- SrV4O9 (space group No. 85), temperature: 600, mass of: Sr, mass: 300.0: Boltzmann equation in r2SCAN+U, with Sr's mass set to 300 mean relative phonon linewidth at 600 K (BTE, r2SCAN+U, one element's mass changed) 3.02 %, relative coherence contribution to the lattice thermal conductivity at 600 K (BTE, r2SCAN+U, mass of one element modified) 21.69 %, ratio of four-phonon to total scattering for heat-transporting modes at T = 600 K in an r2SCAN+U BTE calculation with the mass of one atomic species altered 11.5 %, Λ_50 at 600 K (phonon BTE, r2SCAN+U, mass of one element changed) 20.5 nm